DFT results

At the HSE06 level, Mo$_2$CuK$_3$O$_8$ [C2/c] shows a calculated band gap of 3.26 eV.